First-principles data

Ni2B (I4/mcm) by optB88-vdW -> density of states within about 0.4 eV of the Fermi level 0.648 states/eV per atom
LaRhCoAs2 (P4/nmm) by PBEsol -> density of states within about 0.4 eV of the Fermi level 0.546 states/eV per atom, shear modulus (Hill average) 76.98 GPa, Young's modulus (Hill average) 197.3 GPa, elastic constant C11 239.5 GPa, elastic constant C12 90.97 GPa, elastic constant C13 113.7 GPa
Ta4AlB10 (P6/mmm) by HSE12s -> density of states within about 0.4 eV of the Fermi level 0.213 states/eV per atom
Pd3Al (I4/mcm), Pb substituting for Al, 1 in 8 by r2SCAN -> density of states within about 0.4 eV of the Fermi level 0.507 states/eV per atom
MoCoPt14 (P4/mmm) by PBEsol -> density of states within about 0.4 eV of the Fermi level 1.207 states/eV per atom, spin polarisation near the Fermi level -10.13 %, largest spin moment on one atom 2.079 μB
Sr2Fe3O3S2 (Pbam), neutral Sr vacancy (V_Sr), calculated in a cell of 40 atoms by LDA -> density of states within about 0.4 eV of the Fermi level 0.671 states/eV per atom, spin polarisation near the Fermi level -33.87 %, net spin moment of the cell 41.98 μB, largest spin moment on one atom 3.180 μB
La4PAsSb2 (P2/m), Te at the Sb position (Te_Sb) (site 2 of 2), 1 out of 8 by BEEF-vdW -> density of states within about 0.4 eV of the Fermi level 0.186 states/eV per atom
Ti5TaRu6 (Immm) by TM (remark: doubtful: the average over energy may be far from the value at the Fermi level itself, and can even change the other way) -> density of states within about 0.4 eV of the Fermi level 0.412 states/eV per atom
Ba3Zn4Ga2 (C2/m) by MN12-L -> density of states within about 0.4 eV of the Fermi level 0.922 states/eV per atom
HfAuAg (I4mm), neutral C interstitial, 27-atom cell by r2SCAN -> density of states within about 0.4 eV of the Fermi level 0.407 states/eV per atom
Pd2AgSn4 (R-3m), Ga at the Sn position (Ga_Sn) (10-fold site), 1 out of 16 by HSE12 -> density of states within about 0.4 eV of the Fermi level 0.311 states/eV per atom
RuNiCu8Al2 (P3m1) by PBEsol -> density of states within about 0.4 eV of the Fermi level 0.545 states/eV per atom
Ni3Si (I4/mmm), neutral Ni vacancy (V_Ni) (site 3 of 3), calculated in a cell of 32 atoms by PBEsol -> density of states within about 0.4 eV of the Fermi level 0.895 states/eV per atom
NbTe2 (P-6m2) by v2-sregTM -> density of states within about 0.4 eV of the Fermi level 0.774 states/eV per atom
YbCuAs2 (P4/nmm), Si at the As position (Si_As) (8-fold site), 1 out of 16 by PBEsol -> density of states within about 0.4 eV of the Fermi level 2.088 states/eV per atom
Co2NiB (C2), C at the B position (C_B), 1 out of 8 by PBEsol -> density of states within about 0.4 eV of the Fermi level 1.031 states/eV per atom, spin polarisation near the Fermi level -49.05 %, net spin moment of the cell 20.24 μB, largest spin moment on one atom 1.463 μB